Calculated properties

Compound	Space group	Method	Remark	ΔH_f [eV/atom]
Ag2Zn2AlGaTe6	P1	DFT-PBEsol	-	-0.29
Ga1 N2 Ti3	P6₃/mmc, No. 194	DFT-PBEsol	-	-1.53
Ag1 Ga1 U1	P6₃/mmc, No. 194	hybrid DFT (HSE06)	-	-0.32
Cl4 I2 K2 S1	I4/mmm, No. 139	hybrid DFT (HSE06)	doubtful: it includes the strain energy of another functional's geometry	-0.83
B1 C3 W3	Imm2, No. 44	DFT (r2SCAN)	-	0.78
ordered Hf₀.₅Zr₀.₅SiO₄	Cm, No. 8	DFT (r2SCAN)	-	-3.28
Al2 Co4 Cr1 V1	R3̄m, No. 166	DFT-PBEsol	-	-0.34
Hf4TaSe5Te5	P3m1	PET-OMat-S (machine-learned potential)	doubtful: it includes the strain energy of another functional's geometry	-0.96
C₅H₃At₂N	Fmm2, No. 42	PET-MAD-S 1.6+D3(BJ) (machine-learned potential)	-	0.10
Li2 Re1 Se3	R3̄c, No. 167	MACE-MPA-0 (machine-learned potential)	-	-0.53
Cs2MnF4	I4/mmm	WC	-	-2.87
F3 Ga1 Nb1	Pm3̄m, No. 221	vdW-DF3-opt1	-	-1.75
Pd1 Si4 Zr4	C2/m, No. 12	DFT (r2SCAN)	-	-0.99
Co1 Sb1 Ta5 V1	Pmm2, No. 25	SevenNet-l3i5 (machine-learned potential)	-	-0.07
Pb4SSe2Te	F222	hybrid DFT (HSE06)	-	-0.52
Zr2CrHf2Mn	Cmcm	DFT-PBEsol	-	0.06
Ag1 Al1 Mo2 O8	P3̄m1, No. 164	DFT-PBEsol	-	-1.95
Ge3SSe2Te3	P3m1	PET-OMat-S (machine-learned potential)	doubtful: it includes the strain energy of another functional's geometry	0.00
Mo2NiCo	P4/mmm	vdW-DF-cx	doubtful	-0.01
Ga1 Mg1 Pd6	P4/mmm, No. 123	hybrid DFT (HSE06)	-	-0.59
Ga2 Ge1 Sn1 Sr3	Imm2, No. 44	PET-OMat-S (machine-learned potential)	-	-0.58
Cr1 Fe1 Se6 Sr2	Fm3̄m, No. 225	DFT (r2SCAN)	-	-0.98
Bi1 Ge2 Se3	C2/m, No. 12	rev-vdW-DF2	-	-0.13
BaRuPF	P4/nmm	DFT (LDA)	doubtful: it includes the strain energy of another functional's geometry	-2.12